First-principles data

| crystal | space group | system | theory | remark | result |
|---|---|---|---|---|---|
| Mg12RhIn3 | P4/mmm | - | LAK | - | density of electronic states g(E) within roughly 0.4 eV on either side of the Fermi level 0.406 states/eV per atom |
| cubic NiCuAl2 (110) | No. 225 | 10.3 Å thick | HISS | doubtful | vacuum work function 4.8 eV |
| Sr3Pd4Bi2Sb2 | P-3m1 | - | MS1 | doubtful: it includes the strain energy of another functional's geometry | ΔEf -0.7 eV/atom |
| monoclinic SnSi2 | No. 6 | neutral Sn vacancy (site 1 of 4), 24-atom simulation cell | r2SCAN | - | average outward movement of the atoms coordinating the defect site -0.833 Å; maximum host-atom displacement Δr_max 2.919 Å |
| CaRh2 | Fd-3m | Mg substituting for Ca, 1 in 8 | PBEsol | - | density of electronic states g(E) within roughly 0.4 eV on either side of the Fermi level 0.991 states/eV per atom |
| monoclinic Pd5Au | No. 12 | - | PBEsol | - | density of electronic states g(E) within roughly 0.2 eV on either side of the Fermi level 1.809 states/eV per atom; VRH shear modulus G 50.89 GPa; Young's modulus (Voigt–Reuss–Hill average) 140.7 GPa; Hill-averaged Poisson ratio 0.383; isotropic aggregate VP 4.451 km/s; S-wave velocity of the polycrystalline material 1.941 km/s |
| orthorhombic K2CuVS4 (100) | No. 70 | 6.7 Å thick | r2SCAN | - | E_surf 0.9 J/m² |
| monoclinic In3Al3PAs5 | No. 6 | Te on the As site (site 3 of 5), substituted fraction x = 1/10 | HSE06 | doubtful: it includes the strain energy of another functional's geometry | substitution energy E_sub 1.2 eV |
| Li3YAs2 | - | (10-10) film, about 11 Å thick (on the ordered crystal's own axes), with Na for the outermost Li | vdW-DF-cx | - | valence band maximum below the vacuum level 2.7 eV |
| orthorhombic In5GaAs4Sb2 | No. 25 | - | HSE06 | - | calculated HOMO-LUMO energy gap ΔEHL 0.190 eV |
| monoclinic Ba3SSe2 | No. 15 | Sb on the S site, substituted fraction x = 1/6 | revPBE0 | doubtful: differences from other cells or methods may come from unequal k-meshes, smearings or other settings | maximum atom-resolved spin moment 0.474 μB |
| monoclinic Cd6TeS4Se | No. 8 | - | r2SCAN | - | mean bond length at the S site for 4-fold coordination 2.570 Å; mean bond length at the Te site for 4-fold coordination 2.780 Å |
| orthorhombic Pd2Au5Ag | No. 55 | Cu on the Ag site, substituted fraction x = 1/4 | PBEsol | - | substitution energy E_sub 0.1 eV |
| hexagonal Zr4C3P | No. 194 | neutral interstitial H atom, 48-atom cell, μi = μi(pure element) | PET-OMAD-S (machine-learned potential) | - | defect formation enthalpy ΔHf 0.4 eV |
| orthorhombic Sr2RhNi3Sb4 | No. 21 | - | optB88-vdW | - | density of electronic states g(E) within roughly 0.4 eV on either side of the Fermi level 0.637 states/eV per atom |
| TeAsCl | P3m1 | - | HSE06+D3(BJ) | - | calculated direct gap Eg,dir 1.658 eV; hole effective mass (harmonic mean over directions) 0.783 mₑ |
| YScMn2CSi2 | Cm | (010) surface, 5.5 Å film | optB88-vdW | - | vacuum work function 3.7 eV |
| rhombohedral LiAg2BiCl6 | No. 146 | neutral Ag vacancy (site 2 of 2), 30-atom cell, μi = μi(pure element) | mBEEF | doubtful: it includes the strain energy of another functional's geometry | defect formation enthalpy ΔHf 1.3 eV |
| orthorhombic W3MoS2Te6 | No. 25 | neutral W vacancy (site 3 of 3), 24-atom simulation cell | HSE06 | - | calculated HOMO-LUMO energy gap ΔEHL 0.000 eV |
| MgCdSSe | Pm | (010) surface, 10.4 Å film | HSE12 | - | calculated direct gap Eg,dir 3.406 eV |
| trigonal Ga6Al2N7P | No. 156 | neutral Ga vacancy (site 4 of 6), 48-atom cell, μi = μi(pure element) | r2SCAN+D3(BJ) | doubtful: it includes the strain energy of another functional's geometry | defect formation enthalpy ΔHf 5.0 eV |
| orthorhombic CaCuBi (010) | No. 62 | 9.2 Å thick | HSE06 | - | valence band maximum below the vacuum level 3.5 eV |
| rhombohedral Mo2PtAl9 | No. 146 | - | TASK | - | density of electronic states g(E) within roughly 0.4 eV on either side of the Fermi level 0.342 states/eV per atom |
| monoclinic Hf3TiSe8 | No. 10 | two-dimensional (2D) nanosheet, 1-layer slab | HSEsol | doubtful: this k-mesh is coarse for a metal | electron affinity χ 5.1 eV |
| CaAg2Zn9 | C2/m | neutral Zn vacancy (site 3 of 3), 36-atom cell | PBEsol | doubtful: a label or description may not fit the structure that was computed | density of electronic states g(E) within roughly 0.4 eV on either side of the Fermi level 0.265 states/eV per atom |
| tetragonal Sc2RuCo (110) | No. 123 | 8.8 Å thick | r2SCAN | - | mean nearest-neighbour distance 2.628 Å; separation of the film's two opposite outermost atomic planes 6.662 Å; shortest nearest-neighbor distance 2.547 Å |
| Rb3Bi | - | (110)-oriented slab, approximately 10 Å thick, with Na on the outermost Rb sites | r2SCAN | doubtful | vacuum work function 3.1 eV |
| tetragonal LaGe2TaO8 | No. 82 | Al on the Ge site (site 1 of 2), substituted fraction x = 1/4 | DD-RSH-CAM | - | calculated maximum bandgap in the neighbourhood of the Fermi energy 3.792 eV; calculated HOMO-LUMO energy gap ΔEHL 0.923 eV; net magnetic moment of the simulation cell (spin only) 1 μB; maximum atom-resolved spin moment 0.377 μB |
| cubic VCr2Mn (110) | No. 216 | 10.0 Å thick | PBEsol | doubtful | density of electronic states g(E) within roughly 0.2 eV on either side of the Fermi level 0.882 states/eV per atom; spin polarization around the Fermi energy -3.84 %; maximum atom-resolved spin moment 1.276 μB |
| VRh2Ga | I4/mmm | - | HSE06 | - | calculated bandgap 0.0 eV |
| VOF3 | P21/c | - | HISS | - | calculated direct gap Eg,dir 6.397 eV |
| orthorhombic CaNiGa2 (001) | No. 63 | 17.2 Å thick | r2SCAN | - | E_surf 1.3 J/m² |